First-principles data

The (210) facet of platinum disulphide (PtS2) (No. 227) was studied in r²SCAN, where its surface energy σ equals 1.01 J/m^2.
Ba2BiNbO6 (0001) (No. 148) was studied in r²SCAN, where its surface energy σ equals 0.64 J/m^2.
Rb2Zn5Sb4 (010) (No. 63) was studied in r²SCAN, where its surface energy σ equals 0.36 J/m^2.
chalcopyrite zinc germanium dinitride (001) was studied in r²SCAN, where its surface energy σ equals 2.08 J/m^2.
Within r²SCAN, CsYFe4As4 (001) (No. 123) is found to have a surface energy σ of 0.32 J/m^2.
Gd5Zn2As3O5 (11-20) (No. 156) was studied in r²SCAN, where its surface energy σ equals 0.93 J/m^2.
Within r²SCAN, SrGe8 (01-11) (No. 164) is found to have a surface energy σ of 0.90 J/m^2.
Within r²SCAN, LiFe2Ru6Al3 (001) (No. 71) is found to have a surface energy σ of 2.49 J/m^2.